Calculated properties

the gas-phase ion-pair formation e⁻ + SbH2(NEtMe) → SbH(NEtMe)⁺ + H⁻ + e⁻ | CCSD(T)//ωB97X-D3(BJ) (remark: not checked against measurements) | thermodynamic threshold (T = 0 K) 8.47 eV
hydroxylated monoclinic HfO2(-111), with 2.3 terminal OH and 2.3 bridging OH per nm², Ga atom (bonded to 3 C, and to O of the surface) of intact adsorbed GaMe3, coverage 0.76 per nm² | r2SCAN ΔSCF on r2SCAN+rVV10 geometries (remark: its lab check passed, but had no case like this; its calibration, in a metal, may not carry over) | Ga 2p3/2 binding energy (referenced to the vacuum level of the adsorbate-free surface, calibrated to one measured line) 1121.27 eV
polar orthorhombic (Pca21) HfO2 with Ti on 6.25% of the cation sites, (111) film at -1% biaxial strain, one quasi-random Hf30Ti2O64 cell, single domain, axis 1 the long one and 3 along the polarization as counted from fluorite | PBEsol (remark: not checked against measurements) | stiffness matrix element C44 91 GPa | stiffness matrix element C55 94 GPa | stiffness matrix element C66 137 GPa
β-Si3N4 [P63/m], Fe on Si's site, charge -1, 5 unpaired electrons, no free-carrier scattering, 1e20 defects/cm³, averaged over directions | PBEsol (partly with r2SCAN force constants) + T-matrix and Boltzmann transport (remark: the same calculation in r2SCAN missed its lab check on dopants that give free carriers; leaves out scattering by the defect's spin or reorientation; this method makes the pure crystal's conductivity far too high) | κ_L (300 K, defect mass perturbation only) 124 W m⁻¹ K⁻¹
scandium silicide ScSi [Cmcm], 0.2 at.% excess Sc | RPBE + transition-state theory with r2SCAN vibrations (remark: the same calculation in r2SCAN missed its lab check on diffusion in compounds; a lower path may exist) | local Arrhenius slope −k_B ∂ln D/∂(1/T) at 300 °C for net-transport, non-tracer D of Sc along c 1.76 eV | log₁₀(D_c / cm² s⁻¹) for net Sc transport at 100 °C (non-tracer) -27.6 | log₁₀(D_c / cm² s⁻¹) for net Sc transport at 300 °C (non-tracer) -19.3 | log₁₀(D_c / cm² s⁻¹) for net Sc transport at 400 °C (non-tracer) -17.0
an isolated pair of neutral Al and Sn atoms, lowest electronic state found | scalar-relativistic r2SCAN | highest occupied molecular orbital energy at a separation of 2 Å -4.59 eV | highest occupied molecular orbital energy at a separation of 2.2 Å -4.61 eV | highest occupied molecular orbital energy at a separation of 2.4 Å -4.76 eV
low-density amorphous InGaZnO4 (4.75 g/cm³), In atom (with a share of the trapped electrons; neighbours O at 2.15, 2.22 and 2.36 Å; nearest metal Zn at 2.72 Å; 3.9 Å from the defect) at interstitial H (charge -1; as a hydroxyl; nearest metals Zn at 2.5 Å, Zn at 2.5 Å, Zn at 3.2 Å, Ga at 3.6 Å and In at 3.6 Å) | r2SCAN (remark: a learned potential made the glass; metals trap two of the electrons, and in HSE06 such forms are almost never as stable as charge +1) | increase in s-electron count within the atomic sphere relative to the same atom without the defect 0.24
rutile SnO2, pair made of a F substitutional on O and a N substitutional on O, in its lowest form at each charge | HSE06 (remark: the supercell may bias an open shell's anisotropy; not checked against measurements) | rate of change of the formation energy with equibiaxial tensile strain in (001), charge +1, Fermi level at the top of the valence band -40 meV/% | strain sensitivity of the charged-state formation energy at the VBM, q = +1, uniaxial tensile stress along [100], signed per unit tensile strain -8 meV/%
a-In–Ga–Zn–O with cation ratio In:Ga:Zn = 5:1:3, In atom (bonded to 5 O; to 6 O without the defect; 2.56 Å from the defect) at an O vacancy holding two H (charge +2; as one H on metal and a hydroxyl; the missing O was bonded to 3 In and 1 Zn; nearest metals In at 2.1 Å, In at 2.1 Å, In at 2.6 Å, Zn at 2.7 Å and In at 3.6 Å) | r2SCAN (remark: not checked against measurements; a learned potential made the glass; includes a lasting rearrangement of the glass; without the cell's charged background, about 0.2 eV higher per unit of positive charge; with the core hole its sign may differ) | In 1s binding energy shift in the initial-state approximation, relative to the In mean in the pristine film 0.04 eV | initial-state In 1s core-level shift (CLS) from the same atom's binding energy in the pristine structure 0.44 eV
La-substituted m-phase Hf0.5Zr0.5O2 (P21/c) with a La cation fraction of 6.25% and a compensating O-vacancy fraction of 1.56%, stress-free, one quasi-random Hf15Zr15La2O63 cell | PBEsol (remark: not checked against measurements) | total energy difference with respect to the polar Pca2_1 polymorph -28.0 meV per formula unit
gaseous GaMe2(OH)⁺, doublet, cation of: hydroxodimethylgallium | ωB97X-D3(BJ) | Hirshfeld charge on Ga 0.76 e | Hirshfeld charge q of the least positively charged methyl ligand 0.09 e | q_max (Hirshfeld, single CH3 ligand) 0.29 e | total Hirshfeld charge on the hydroxido ligand -0.13 e | Hirshfeld spin density on Ga 0.15 | lowest methyl ligand spin population (Hirshfeld) 0.12
CsCl-type RhAl(110) / one sheet of graphene / CsCl-type RhAl(110) junction, listed from the bottom up, matched at 5:12:5 surface cells, strained by up to 0.6%, each crystal's close-packed rows turned from the last one's by 5° then 5°, taking the sheet's zigzag rows | rev-vdW-DF2 (remark: the same calculation in r2SCAN missed its lab check; an idealized interface) | work of adhesion (between the graphene and the upper RhAl) 0.38 J/m²
tetragonal polymorph of ZrO2 (P42/nmc) with 12.5% of its cation sites taken by Y and 12.5% by Ta, stress-free, one quasi-random Zr24Y4Ta4O64 cell | r2SCAN+rVV10 | effective coordination of Y atoms 7.8 | average bond length of Y 2.314 angstrom | effective coordination of Zr atoms 6.8 | average bond length of Zr 2.157 angstrom | effective coordination of Ta atoms 4.8 | average bond length of Ta 1.948 angstrom
amorphous In-Ga-Zn oxide (In:Ga:Zn = 1:1:2), In atom (bonded to 5 O; to 6 O without the defect; 3.31 Å from the defect) at interstitial H (charge +1; as a hydroxyl; nearest metals Ga at 2.4 Å, Zn at 2.5 Å, Ga at 3.2 Å, In at 3.3 Å and In at 3.6 Å) | r2SCAN (remark: such values missed their lab check, which had only other elements; a learned potential made the glass) | ¹¹⁵In NQCC (C_Q) 298 MHz | asymmetry parameter η of the electric field gradient tensor 0.19
sapphire (Al2O3), Rh substitutional on Al, neutral | HSE06 | radial distance R of the 6 nearest O atoms from Rh 2.00 angstrom | Rh–O bond-stretching force constant (6 nearest O neighbours) 12.5 eV/Å²
bare Cu(111) as against amorphous HfO2 with 6.7 × 10¹⁴ OH/cm², initial uptake of trichloro(cyclopentadienyl)hafnium after the inhibitor (dimethylamino)trimethylsilane (100 Pa; a full layer wherever it stays), precursor at 10 Pa | transition-state theory on r2SCAN+rVV10 (no better than guessing on published processes) (remark: this method missed its lab check on sticking probabilities; first steps on ideal surfaces, not a film's selectivity; one patch of a glass that a learned potential made; the limits are for a further step that takes 1 s or no time; this approach missed its lab check on selectivity; uptake on HfO2 is rough) | minimum log10 ratio of the uptake rate on Cu(111) to that on HfO2 at 150 °C 2.8 | minimum log10 ratio of the uptake rate on Cu(111) to that on HfO2 at 250 °C 0.0 | upper bound of log_10(r_Cu(111)/r_HfO2), r = uptake rate, at 150 °C 5.7 | upper bound of log_10(r_Cu(111)/r_HfO2), r = uptake rate, at 250 °C 5.7